Simulation summary

With WC, we obtain for the (110) surface of Ti4PtZn in P4/mmm (8.8 Å slab) a density of states within about 0.2 eV of the Fermi level of 1.226 states/eV per atom.

With WC, we obtain for Mo3GeSi5 in Imm2 a density of states within about 0.2 eV of the Fermi level of 0.087 states/eV per atom.

Calculations on the (100) surface of Co2PtNi in I4/mmm (3.6 Å slab) with WC (remark: doubtful) yield a density of states within about 0.2 eV of the Fermi level of 1.449 states/eV per atom.

Calculations on a sheet of WTe2 in Pmn21 (2 layers) with mBEEF yield a density of states within about 0.2 eV of the Fermi level of 0.144 states/eV per atom.

With DFT (PBEsol), we obtain for the (110) surface of Sc2RuNi in P4/mmm (13.5 Å film) a density of states within about 0.2 eV of the Fermi level of 0.574 states/eV per atom.

Calculations on the (001) surface of In2Al in C2/c (6.7 Å film) with hybrid DFT (HSE06) yield a density of states within about 0.2 eV of the Fermi level of 0.346 states/eV per atom.

With r2SCAN+SOC, we obtain for the (10-10) surface of AgIn in P6/mmm (13.1 Å slab) (remark: doubtful) a density of states within about 0.2 eV of the Fermi level of 0.375 states/eV per atom.

With hybrid DFT (HSE06), we obtain for the (100) surface of K2NaCdF6 in I4/m (12.0 Å film) (remark: doubtful: the average over energy may be far from the value at the Fermi level itself, and can even change the other way) a density of states within about 0.2 eV of the Fermi level of 0.819 states/eV per atom.

With optB88-vdW, we obtain for the (010) surface of Sr2ZnGeN in P2_1/m (9.4 Å slab) a density of states within about 0.2 eV of the Fermi level of 0.710 states/eV per atom.

Calculations on the (010) surface of Pd5Se in C2/m (10.8 Å slab) with vdW-DF2 yield a density of states within about 0.2 eV of the Fermi level of 0.891 states/eV per atom.

Calculations on the (100) surface of RhPdAs in P4/nmm (5.8 Å slab) with hybrid DFT (HSE06) yield a density of states within about 0.2 eV of the Fermi level of 0.344 states/eV per atom.

With N12, we obtain for the (110) surface of RhPtNiGa in F-43m (6.3 Å slab) a density of states within about 0.2 eV of the Fermi level of 1.118 states/eV per atom, a spin polarisation near the Fermi level of -42.11 % and a largest spin moment on one atom of 0.672 μB.